1. Si(100)-(2×1), with one F on each dimer atom, etch step F2(g) → F (on a further Si) + F (on the site's neighbour Ge and the site's own Si), with the surface's Ge-Si (the named bond) parted (the first reaction of F2 near the Si-Ge back bond of (*Ge)(*Si)(*SiF)SiF; Ge in place of one of the site's Si neighbours), 1.18 nm² cell: rev-vdW-DF2//r2SCAN+rVV10 (remark: not checked against measurements) E_ads of the reactant (negative if bound) -0.11 eV, ΔE_rxn from isolated reactants to product -5.61 eV
2. α-cristobalite SiO2(101) with 4.9 NH2 per nm², etch step (*O)Si(OH)3 + H2O(g) → *OH + Si(OH)4(g) (H2O breaking the last Si-O back bond; once the site has reacted with 2 H2O), 1.63 nm² cell: HSE06-D3(BJ)//r2SCAN+rVV10 (remark: not checked against measurements; the surface is metastable, as it has a lower form) E_ads of the reactant (negative if bound) -0.66 eV, reaction energy from separated reactants to separated products 0.70 eV, energy of the adsorbed products relative to the separated reactants -0.62 eV, desorption energy of the gas-phase product 1.32 eV
3. NH2/NH-terminated β-Si3N4(0001) (6.0 and 6.0 nm⁻², respectively), reaction N-H* + Zr(MeCp)2Me(OMe) → N-Zr(MeCp)2(OMe)* + CH4 (first ligand exchange), computational cell spanning 1.50 nm^2: HSE06-D3(BJ)//r2SCAN+rVV10 (remark: not checked against measurements) E_ads before reaction (negative = bound) -0.85 eV, reaction energy from separated reactants to separated products -1.23 eV, reaction energy at the best site found, after byproduct desorption and relative to the separated reactants -1.52 eV, ΔE (separated reactants → adsorbed products, before desorption) -1.43 eV, desorption energy of the gas-phase product 0.20 eV
4. adatom-reconstructed clean Ge(111)-2×2, reaction NH3(g) → NH2* + H* (dissociative adsorption; NH2 goes to the Ge adatom and H to the Ge rest atom) at an adatom and the nearest rest atom (bare Ge and bare Ge), 1.66 nm² simulation cell: RPBE//r2SCAN+rVV10 (remark: not checked against measurements) reactant adsorption energy (negative if bound) -0.12 eV, energy of reaction, from isolated reactants to product 0.02 eV